Relaxed structures from a DFT study of C on P's site at the In core of the 90° Shockley partial in InP (F-43m)

They can include metastable forms and reference structures, such as a clean host or a free molecule. Learned potentials proposed many of the starting structures, and made any amorphous part.

The defect in the dipole's cell (CIn288P287, charge -1), relaxed in r2SCAN:
576
Lattice="20.4103 -20.5032 0.021 22.9027 20.5032 -0.0398 0 0 16.707" pbc="T T T"
P 11.442 -10.639 0.022
P 28.301 -7.266 0.001
P 21.124 -7.249 0.002
In 8.958 -6.361 0.015
In 23.53 -6.396 0
In 30.7 -6.435 0.023
P 30.777 -3.867 0.009
P 37.691 -3.929 -0.001
P 8.862 -3.808 0.014
P 23.677 -3.835 -0.005
In 18.594 -3.099 -0.004
In 3.97 -2.975 0.006
P 19.337 -0.552 -0.009
In 1.109 0.433 0.002
In 8.199 0.4 0.035
P 36.878 2.943 -0.007
P 22.063 2.964 -0.011
In 17.383 3.895 -0.007
In 24.475 3.854 -0.013
P 17.444 6.442 0.004
P 24.598 6.413 -0.006
P 31.893 6.372 0.039
In 19.834 7.28 -0.005
In 27.017 7.265 0
In 34.317 7.28 -0.007
P 12.649 9.783 -0.014
P 19.843 9.833 0.003
P 27.055 9.827 -0.006
In 15.042 10.621 0.032
In 22.238 10.694 -0.009
In 29.475 10.689 0.007
P 22.184 13.253 -0.015
P 29.443 13.25 -0.015
In 17.391 14.024 -0.004
In 24.59 14.108 -0.021
In 19.637 17.497 -0.031
P 3.532 -0.438 0.065
In 31.868 3.792 0.113
P 15.005 13.172 0.088
In 14.585 0.578 0.196
In 33.179 -3.088 0.289
P 33.93 -0.615 0.902
In 12.082 0.588 1.443
P 36.002 -0.627 1.742
In 15.457 -3.041 1.806
P 12.821 -3.712 1.897
In 12.687 -6.279 2.006
P 20.028 -3.829 2.043
P 30.048 -0.498 2.006
In 25.37 0.441 1.988
In 40.846 0.455 2.039
P 11.43 3.03 2.009
In 6.758 3.894 2.03
In 13.794 3.927 2.049
In 9.066 7.278 2.029
In 23.226 17.515 2.049
P 22.839 20.062 2.046
P 17.623 -17.5 2.088
In 20.035 -16.637 2.094
P 19.91 -14.083 2.091
P 27.082 -14.061 2.066
In 15.033 -13.241 2.095
In 22.318 -13.233 2.09
P 15.039 -10.664 2.089
P 22.282 -10.677 2.086
P 29.447 -10.682 2.077
In 31.859 -9.906 2.088
In 17.454 -9.758 2.074
In 24.681 -9.817 2.088
In 10.223 -9.749 2.112
P 31.844 -7.365 2.093
P 24.715 -7.262 2.084
P 10.242 -7.168 2.1
P 17.491 -7.193 2.05
In 19.923 -6.383 2.097
In 27.114 -6.422 2.084
P 27.218 -3.862 2.074
P 5.228 -3.811 2.106
In 36.511 -3.141 2.102
In 22.457 -2.971 2.057
In 29.613 -3.041 2.094
In 7.66 -2.916 2.14
P 15.932 -0.502 2.095
P 22.932 -0.433 2.053
In 4.788 0.431 2.13
In 18.281 0.41 2.076
P 4.392 2.978 2.07
P 18.514 2.973 2.077
P 25.706 2.99 2.061
In 35.545 3.734 2.079
In 20.9 3.847 2.079
In 28.159 3.825 2.072
P 35.511 6.331 2.068
P 21.008 6.407 2.084
P 28.245 6.393 2.081
P 13.843 6.465 2.083
In 30.679 7.247 2.131
In 16.247 7.256 2.093
In 23.405 7.279 2.083
P 16.246 9.804 2.116
P 23.439 9.84 2.082
P 30.712 9.827 2.095
In 18.635 10.659 2.094
In 25.849 10.701 2.081
P 18.585 13.214 2.095
P 25.814 13.263 2.072
In 20.971 14.087 2.076
In 28.233 14.132 2.076
P 20.837 16.645 2.058
In 34.224 -6.543 2.223
P 7.24 -0.377 2.252
P 33.034 2.889 2.25
P 34.163 -4.003 2.41
In 32.349 0.42 2.65
P 12.323 -0.414 3.845
In 28.823 0.427 4.037
In 37.083 0.433 3.993
P 13.868 -7.169 4.141
P 16.422 -3.789 4.128
P 23.656 -3.838 4.146
In 11.703 -2.89 4.052
P 26.438 -0.44 4.126
P 39.562 -0.434 4.056
P 14.933 2.936 4.11
P 36.849 2.977 4.149
P 7.878 3.103 4.141
In 10.271 3.932 4.105
In 39.289 3.851 4.129
P 10.257 6.477 4.119
P 24.439 16.652 4.142
In 19.637 17.529 4.134
P 21.227 -17.513 4.18
In 23.63 -16.657 4.183
P 16.275 -14.093 4.177
P 23.505 -14.103 4.178
In 25.901 -13.25 4.172
In 18.693 -13.22 4.172
P 11.425 -10.671 4.193
P 18.665 -10.659 4.159
P 25.852 -10.698 4.174
In 28.249 -9.873 4.17
In 21.084 -9.82 4.173
In 13.839 -9.746 4.168
P 21.135 -7.265 4.171
P 28.246 -7.33 4.174
In 30.658 -6.597 4.188
In 23.535 -6.395 4.168
In 16.328 -6.346 4.169
In 9.042 -6.227 4.188
P 30.637 -4.072 4.166
P 37.701 -3.903 4.205
P 9.092 -3.624 4.191
In 3.944 -2.987 4.184
In 18.889 -2.981 4.164
In 26.064 -2.986 4.153
P 3.538 -0.444 4.174
P 19.357 -0.44 4.222
In 14.738 0.345 4.162
In 1.135 0.439 4.151
In 21.779 0.43 4.173
P 29.356 2.947 4.183
P 22.088 2.984 4.164
In 17.313 3.815 4.155
In 24.502 3.855 4.154
P 17.41 6.379 4.178
P 24.618 6.42 4.164
P 31.881 6.356 4.243
In 19.802 7.243 4.171
In 34.312 7.248 4.163
In 12.656 7.279 4.17
In 27.036 7.284 4.166
P 12.641 9.821 4.176
P 19.829 9.802 4.177
P 27.084 9.853 4.164
In 15.05 10.609 4.212
In 22.223 10.676 4.17
In 29.507 10.74 4.173
P 22.175 13.236 4.164
P 29.516 13.32 4.158
In 17.393 14.043 4.189
In 24.578 14.096 4.157
In 31.848 3.778 4.332
P 15.025 13.151 4.265
In 8.368 0.584 4.38
In 32.922 -3.126 4.489
P 32.249 -0.635 5.127
In 10.856 0.58 5.65
P 30.17 -0.632 5.949
P 36.119 -0.5 6.137
In 40.818 0.439 6.147
In 29.571 -3.126 6.236
In 25.353 0.459 6.245
P 11.434 3.033 6.172
In 13.832 3.83 6.212
In 20.89 3.836 6.247
In 28.128 3.857 6.244
P 13.839 6.395 6.235
In 9.067 7.271 6.221
P 25.806 13.246 6.243
In 20.972 14.095 6.249
In 28.223 14.11 6.239
P 20.834 16.656 6.226
In 23.224 17.527 6.228
P 22.848 20.078 6.194
P 17.599 -17.511 6.261
In 20.017 -16.649 6.265
P 19.896 -14.091 6.264
P 27.081 -14.066 6.275
In 15.073 -13.21 6.267
In 22.309 -13.245 6.267
P 22.272 -10.687 6.264
P 29.448 -10.683 6.262
P 15.053 -10.647 6.254
In 31.853 -9.885 6.291
In 10.222 -9.758 6.279
In 17.48 -9.802 6.26
In 24.671 -9.825 6.258
P 24.702 -7.271 6.26
P 31.843 -7.342 6.301
P 10.237 -7.174 6.277
P 17.528 -7.247 6.254
In 19.951 -6.399 6.26
In 27.103 -6.449 6.264
In 12.683 -6.296 6.254
P 27.177 -3.893 6.254
P 5.211 -3.84 6.261
P 20.1 -3.844 6.252
P 12.751 -3.713 6.262
In 22.519 -2.977 6.254
In 36.502 -3.049 6.277
In 7.632 -2.921 6.255
In 15.263 -2.922 6.267
P 6.995 -0.435 6.314
P 22.951 -0.438 6.26
In 4.628 0.425 6.296
In 18.125 0.422 6.298
P 4.383 2.984 6.258
P 18.487 2.972 6.253
P 25.69 3.004 6.254
In 6.76 3.886 6.257
In 35.637 3.851 6.279
P 21.002 6.399 6.258
P 28.235 6.417 6.263
P 35.557 6.41 6.254
In 16.231 7.234 6.268
In 23.404 7.267 6.251
In 30.665 7.272 6.307
P 16.242 9.787 6.297
P 23.436 9.828 6.256
P 30.704 9.845 6.27
In 18.634 10.644 6.265
In 25.847 10.686 6.252
P 18.593 13.198 6.266
In 34.233 -6.533 6.369
P 15.666 -0.384 6.41
P 33.218 2.943 6.431
P 34.185 -3.987 6.487
In 33.839 0.466 6.822
P 10.581 -0.437 8.029
In 29.123 0.436 8.193
In 37.357 0.408 8.17
In 25.892 -13.199 8.346
P 25.867 -10.649 8.35
In 28.273 -9.821 8.346
P 13.896 -7.224 8.327
In 16.338 -6.388 8.349
P 16.478 -3.836 8.346
P 23.689 -3.835 8.349
In 26.094 -2.961 8.343
In 11.286 -2.905 8.259
P 19.363 -0.452 8.344
P 26.64 -0.432 8.26
P 39.743 -0.45 8.28
In 21.764 0.437 8.329
P 36.876 2.94 8.347
P 7.936 2.98 8.323
P 22.073 2.988 8.343
P 29.391 2.977 8.312
P 15.005 3.095 8.335
In 10.3 3.886 8.275
In 17.38 3.89 8.348
In 24.487 3.864 8.34
In 39.291 3.861 8.324
P 10.256 6.436 8.301
P 24.601 6.421 8.347
In 12.662 7.23 8.325
In 19.832 7.278 8.349
In 34.308 7.261 8.347
P 12.65 9.777 8.34
P 27.056 9.83 8.348
In 22.238 10.694 8.344
P 22.185 13.253 8.338
P 29.445 13.253 8.339
In 17.39 14.023 8.35
In 24.591 14.108 8.332
P 24.46 16.666 8.315
In 19.637 17.496 8.322
P 21.214 -17.512 8.357
In 23.616 -16.655 8.361
P 16.279 -14.084 8.361
P 23.507 -14.095 8.357
In 18.7 -13.227 8.36
P 11.419 -10.661 8.376
P 18.672 -10.669 8.358
In 13.847 -9.79 8.352
In 21.087 -9.817 8.355
P 21.135 -7.259 8.356
P 28.298 -7.264 8.355
In 8.961 -6.362 8.369
In 23.542 -6.396 8.353
In 30.698 -6.434 8.377
P 30.77 -3.865 8.363
P 37.691 -3.93 8.353
P 8.861 -3.808 8.367
In 3.974 -2.974 8.359
In 18.924 -2.988 8.35
P 3.532 -0.437 8.419
In 1.108 0.435 8.356
In 8.191 0.402 8.388
P 17.443 6.437 8.357
P 31.885 6.364 8.393
In 27.021 7.269 8.353
P 19.843 9.831 8.357
In 15.042 10.618 8.385
In 29.476 10.691 8.361
P 15.005 13.17 8.441
In 14.555 0.577 8.548
In 31.866 3.785 8.467
In 33.175 -3.088 8.643
P 33.928 -0.616 9.256
In 12.067 0.585 9.82
P 36 -0.627 10.096
P 12.762 -3.717 10.287
In 25.382 0.445 10.346
P 17.622 -17.5 10.443
In 20.034 -16.635 10.45
P 27.081 -14.06 10.419
In 22.317 -13.234 10.445
P 15.036 -10.678 10.448
P 22.281 -10.679 10.444
P 29.447 -10.682 10.429
In 31.859 -9.907 10.44
In 24.68 -9.817 10.444
P 31.843 -7.366 10.445
P 24.716 -7.261 10.443
In 19.941 -6.399 10.447
In 27.114 -6.42 10.44
In 12.684 -6.293 10.391
P 27.212 -3.86 10.437
In 22.514 -2.969 10.436
In 15.293 -2.938 10.444
P 30.046 -0.498 10.362
P 22.945 -0.427 10.412
In 40.846 0.455 10.393
P 4.392 2.978 10.424
P 11.429 3.031 10.367
P 18.509 2.978 10.437
P 25.709 2.993 10.416
In 35.544 3.729 10.434
In 20.899 3.85 10.438
In 28.162 3.826 10.427
In 6.758 3.895 10.384
In 13.798 3.917 10.411
P 35.508 6.324 10.423
P 21.007 6.409 10.439
P 28.245 6.394 10.436
P 13.845 6.457 10.438
In 9.066 7.277 10.382
In 16.247 7.253 10.448
In 23.406 7.28 10.438
P 23.439 9.841 10.436
P 30.709 9.826 10.45
In 18.635 10.658 10.447
In 25.85 10.702 10.436
P 18.585 13.213 10.448
P 25.815 13.264 10.425
In 20.971 14.087 10.43
In 28.235 14.133 10.431
P 20.838 16.644 10.411
In 23.227 17.515 10.402
P 22.839 20.062 10.399
P 19.907 -14.081 10.452
In 15.031 -13.254 10.452
In 10.22 -9.754 10.471
In 17.465 -9.811 10.452
P 10.237 -7.171 10.457
P 17.515 -7.249 10.454
P 5.233 -3.81 10.461
P 20.093 -3.84 10.452
In 36.509 -3.141 10.455
In 29.61 -3.04 10.451
In 7.666 -2.914 10.502
P 15.912 -0.448 10.474
In 4.788 0.431 10.484
In 18.285 0.416 10.468
In 30.678 7.246 10.486
P 16.246 9.802 10.469
In 34.223 -6.544 10.575
P 7.241 -0.376 10.607
P 33.033 2.886 10.605
P 34.161 -4.003 10.762
In 32.348 0.418 11.006
P 12.329 -0.42 12.213
In 37.083 0.433 12.346
P 39.562 -0.434 12.41
In 28.823 0.427 12.395
P 21.227 -17.513 12.535
In 23.63 -16.657 12.537
P 16.275 -14.092 12.536
P 23.505 -14.103 12.533
In 25.901 -13.25 12.526
In 18.693 -13.219 12.54
P 11.425 -10.671 12.549
P 18.665 -10.658 12.55
P 25.852 -10.698 12.528
In 28.249 -9.873 12.522
In 21.084 -9.82 12.533
In 13.839 -9.745 12.528
P 21.135 -7.264 12.532
P 28.246 -7.33 12.529
P 13.869 -7.168 12.513
In 30.658 -6.597 12.541
In 23.535 -6.395 12.528
In 16.328 -6.345 12.548
P 30.637 -4.071 12.521
P 23.655 -3.838 12.541
In 3.944 -2.987 12.538
In 18.889 -2.982 12.544
In 26.063 -2.986 12.524
In 11.702 -2.892 12.477
P 3.538 -0.444 12.528
P 26.438 -0.44 12.487
In 1.135 0.439 12.505
In 21.781 0.429 12.533
P 14.932 2.936 12.483
P 29.356 2.948 12.538
P 22.088 2.984 12.519
P 36.849 2.977 12.504
P 7.877 3.103 12.495
In 17.312 3.814 12.522
In 10.27 3.932 12.464
In 24.502 3.855 12.509
In 39.289 3.852 12.485
P 17.409 6.379 12.535
P 24.618 6.42 12.519
P 10.257 6.477 12.472
In 19.802 7.243 12.528
In 34.312 7.249 12.518
In 12.656 7.279 12.521
In 27.036 7.284 12.52
P 12.641 9.822 12.527
P 19.828 9.802 12.531
P 27.084 9.853 12.519
In 22.223 10.676 12.525
In 29.507 10.74 12.53
P 22.175 13.236 12.517
P 29.516 13.32 12.513
In 17.393 14.043 12.542
In 24.578 14.096 12.511
P 24.439 16.652 12.495
In 19.637 17.529 12.487
In 9.042 -6.228 12.552
P 37.701 -3.903 12.557
P 16.422 -3.788 12.601
P 9.091 -3.624 12.56
P 19.359 -0.441 12.596
In 14.736 0.345 12.579
P 31.882 6.356 12.598
In 15.05 10.609 12.564
P 15.026 13.151 12.618
In 8.37 0.584 12.736
In 31.848 3.778 12.687
In 32.922 -3.126 12.843
P 32.25 -0.635 13.483
In 10.855 0.578 14.013
P 30.171 -0.632 14.305
P 36.12 -0.499 14.491
In 40.818 0.44 14.501
P 11.434 3.034 14.529
P 22.848 20.077 14.547
P 17.599 -17.511 14.616
In 20.018 -16.65 14.621
P 19.899 -14.093 14.625
P 27.082 -14.066 14.628
In 15.075 -13.198 14.624
In 22.31 -13.243 14.623
P 22.274 -10.686 14.622
P 29.449 -10.682 14.614
P 15.056 -10.634 14.612
In 31.854 -9.884 14.642
In 10.226 -9.753 14.638
In 24.672 -9.826 14.613
In 17.469 -9.748 14.638
P 24.702 -7.272 14.618
P 10.241 -7.172 14.634
In 27.102 -6.45 14.619
In 19.933 -6.383 14.609
In 12.686 -6.279 14.639
P 27.181 -3.895 14.617
P 5.207 -3.841 14.616
In 29.574 -3.126 14.593
In 22.461 -2.979 14.634
In 36.504 -3.048 14.63
In 7.626 -2.922 14.617
P 22.94 -0.444 14.62
In 25.342 0.456 14.603
P 4.383 2.984 14.611
P 18.491 2.967 14.612
P 25.687 3.001 14.609
In 13.829 3.842 14.575
In 20.891 3.833 14.606
In 6.76 3.885 14.612
In 28.125 3.856 14.6
In 35.638 3.857 14.634
P 13.837 6.404 14.591
P 21.003 6.397 14.613
P 28.235 6.416 14.617
P 35.561 6.416 14.609
In 16.231 7.238 14.623
In 9.067 7.272 14.573
In 23.403 7.266 14.606
P 23.435 9.827 14.61
P 30.707 9.845 14.625
In 18.634 10.645 14.619
In 25.847 10.685 14.606
P 18.593 13.199 14.62
P 25.805 13.245 14.597
In 20.972 14.095 14.602
In 28.222 14.109 14.594
P 20.833 16.656 14.579
In 23.223 17.527 14.58
P 31.844 -7.341 14.653
P 17.504 -7.19 14.657
In 34.235 -6.533 14.721
P 20.034 -3.834 14.661
P 12.815 -3.707 14.652
P 6.997 -0.434 14.67
In 4.63 0.425 14.651
In 18.128 0.416 14.69
In 30.666 7.273 14.662
P 16.242 9.79 14.65
P 34.188 -3.987 14.84
P 15.689 -0.433 14.794
P 33.22 2.946 14.786
In 15.422 -3.026 14.904
In 33.841 0.468 15.176
P 10.582 -0.453 16.382
In 29.12 0.437 16.547
In 37.358 0.41 16.524
In 11.301 -2.93 16.612
P 26.636 -0.433 16.615
P 39.743 -0.45 16.634
In 10.298 3.889 16.629
P 21.216 -17.515 16.711
In 23.616 -16.655 16.715
P 16.28 -14.079 16.714
P 23.509 -14.096 16.71
In 18.699 -13.215 16.714
In 25.894 -13.2 16.7
P 18.671 -10.656 16.711
P 25.87 -10.651 16.703
In 21.086 -9.804 16.709
In 28.275 -9.822 16.699
In 13.871 -9.731 16.705
P 13.963 -7.165 16.68
In 16.359 -6.049 16.702
C 16.47 -3.831 16.697
In 26.081 -2.961 16.696
In 21.718 0.404 16.682
P 7.936 2.978 16.677
P 29.393 2.979 16.665
P 15.009 3.101 16.689
In 39.292 3.866 16.678
P 10.255 6.439 16.655
In 12.659 7.238 16.68
P 24.456 16.665 16.668
